According to PBEsol on HSE06 geometries, Ni at the Al position (Ni$_\text{Al}$) in sapphire (Al$_{2}$O$_{3}$) (charge -1, spin 1, about C3 symmetry, nucleus: Al with 6 O at 1.83 to 2.01 Å, 2.76 Å from the atom with the most spin, mean of 3 alike) has a ²⁷Al C$_{Q}$ of 1.57 MHz and a N↑ − N↓ in the atom's Voronoi cell of -0.001 electrons.

According to ωB97M-V//ωB97X-D3(BJ), gaseous CoF(iPr-amd) (name: (N,N'-diisopropylacetamidinato)fluorocobalt) (remark: not checked against measurements; an electronic state is unsure) has a VDE of the anion of 1.39 eV.

According to DD-r²SCAN, the Ti–La complex (Ti$_\text{Hf}$–La$_\text{Zr}$) in HfZrO$_{4}$ in Pc (ordered alloy, lowest-energy configuration for each charge state) (remark: the pair may not be bound; not checked against measurements) has a relaxation volume of the defect with charge -3, electron chemical potential at the VBM of 17.7 Å3 and an Ω$_{rel}$ for q = -3 with E$_{F}$ at the conduction-band minimum of 11.2 Å3.

At the binary-encounter-Bethe (BEB) theory on G0W0 levels//ωB97X-D3(BJ) level, gaseous SiF4(NH3) (name: amminetetrafluorosilicon) (remark: not checked against measurements) shows a σ$_{ion}$ (total, electron impact, 200 eV) of 8.85 Å², a σ$_{ion}$ (total, electron impact, 500 eV) of 5.77 Å² and a σ$_{ion}$ (total, electron impact, 1000 eV) of 3.65 Å².

According to RPBE, NiSi$_{2}$ in Fm$\bar{3}$m (C1 (fluorite) structure, fully relaxed tensile deformation in the [111] direction) has a true tensile stress at 12.5% strain of 13.7 GPa, a true tensile stress at 15% strain of 14.9 GPa, a true tensile stress at 17.5% strain of 16.6 GPa, a true tensile stress at 20% strain of 18.0 GPa, a true tensile stress at 22.5% strain of 19.5 GPa and a true tensile stress at 25% strain of 21.0 GPa.

At the PBE0-D3(BJ)/SMD//B3LYP-D4 level, the formation of Si(OH)(NH$_{2}$)$_{3}$ and Si(OH)$_{4}$ from Si(NH$_{2}$)$_{3}$(OSi(OH)$_{3}$) and H$_{2}$O in aqueous solution (undissociated species, c = 1 mol/L, pure H2O as implicit solvent only) (remark: checked against only a few measurements) shows a ΔG of reaction (25 °C) of 9.6 kJ mol⁻¹.

According to r²SCAN, an ordered alloy with Li substituting for 1 of 16 Mo atoms in Mo in Im$\bar{3}$m (uncharged Mo$_{15}$Li ordered cell, symmetry Pm-3m, pulled along [100] under uniaxial stress) has a true tensile stress at 13.9% strain of 27.2 GPa, a true tensile stress at 15% strain of 27.0 GPa, a true tensile stress at 16.2% strain of 26.2 GPa and a true tensile stress at 17.5% strain of 24.7 GPa.

According to r²SCAN, the N–Li complex (N$_\text{O}$–Li$_\text{Ga}$) in monoclinic Ga$_{2}$O$_{3}$ (+3 charge state, on the oxygen site coordinated by 3 Ga at 1.84 to 1.94 Å and the gallium site coordinated by 4 O at 1.84 to 1.87 Å) (remark: such values missed their lab check) has a ΔE$_{B}$(O 1s) w.r.t. perfect bulk (initial-state approx., 1 atom, 1.4 Å from defect center) of 3.85 eV, a ΔE$_{B}$(O 1s) w.r.t. perfect bulk (initial-state approx., 1 atom, 1.8 Å from defect center) of 3.58 eV, a ΔE$_{B}$(O 1s) w.r.t. perfect bulk (initial-state approx., 1 atom, 2.2 Å from defect center) of -0.62 eV, a ΔE$_{B}$(O 1s) w.r.t. perfect bulk (initial-state approx., 1 atom, 2.7 Å from defect center) of 1.24 eV, a ΔE$_{B}$(O 1s) w.r.t. perfect bulk (initial-state approx., 1 atom, 2.9 Å from defect center) of 1.20 eV and a ΔE$_{B}$(O 1s) w.r.t. perfect bulk (initial-state approx., 1 atom, 3.2 Å from defect center) of 1.08 eV.

According to rev-vdW-DF2, the band of the C-H stretch of CH bonded to two C and Pt (2 modes per cell) at the reacting site after the step Pt(MeCp)Me3 → C9H15Pt* + H* (Pt(MeCp)Me3 dissociates at a C-H bond of the ring's methyl) on clean Ir(111) (in-plane cell area of 1.0 nm²) (remark: the product may have lower forms) has an average length of the bonds undergoing the stretching vibration of 1.090 Å.

At the RPBE on r²SCAN geometries level, vacancy-mediated Re diffusion in TaSi$_{2}$ in P6$_{2}$22 (replacing tantalum, with a tantalum-site vacancy as its partner) (remark: not checked against measurements) shows an E$_{b}$(solute–vacancy), with E$_{b}$ > 0 for attraction of 0.31 eV.

At the TASK on r²SCAN geometries level, InAlP$_{2}$ (space group P-4m2) in which Mg replaces 6.25% of the In atoms (6.8×10²⁰ cm⁻³) (ordered alloy phase, periodic dopants in the neutral charge state, undoped r2SCAN lattice vectors, spin-orbit effects omitted) (remark: not checked against measurements) shows a number of valence-band holes per acceptor of 1.

According to HSE06 on r²SCAN+rVV10 geometries, polar orthorhombic (Pca21) ZrO2 with Sr on 6.25% of the cation sites and Mo on 6.25% of the cation sites (stress-free, one quasi-random Zr28Sr2Mo2O64 cell, uniform polarization reversal through the tetragonal structure) has a calculated E$_{gap}$ (at the transition state) of 3.43 eV.